DFT results

Within DFT-HSE06, Li2VSiO5 (P4/nmm) is found to have a heat of formation of -2.66 eV/atom.
Experiment gives AgSbSe2 (Fm-3m) a formation enthalpy of -91 kJ/mol (298 K, EMF). AgSbSe2 (#62) was studied in r2SCAN+rVV10, where its heat of formation equals -0.20 eV/atom.